Simulation summary

NbGdBa2O6 in I4/m, No. 87 by r²SCAN => theoretical smallest valence-to-conduction band separation at the same k-point 3.45 eV
Fe3Si2O8 in P21/c, No. 14, ion: Cu, by: interstitial, directions: 1 by a learned potential (on structures that it relaxed and DFT didn't) => copper interstitial migration energy along the most favorable pathway (machine-learning potential) 2.802 eV
HgZnTe2 in P-4m2 by r²SCAN+rVV10 => density 6.93 g/cm3, energy above the convex hull of competing phases 11 meV/atom, cohesion energy 2.19 eV/atom
Nb3As in P42/n, No. 86 by r²SCAN => elastic shear modulus 68 GPa, modulus of elasticity 182 GPa
Lu2Pt in Pnma by r²SCAN => bulk modulus K 86 GPa
Sc6GeSe5 in C2/m, No. 12 by r²SCAN => magnetic moment 0.00 μ_B/atom
DyGaO3 in Pnma by r²SCAN+rVV10 (remark: 4f moments left out) => magnetic moment 0.00 μ_B/atom
NiHf3Si3 (0 0 1) surface in C2/m, No. 12, nonmagnetic calculation by r²SCAN => surface energy per unit area 1.86 J m-2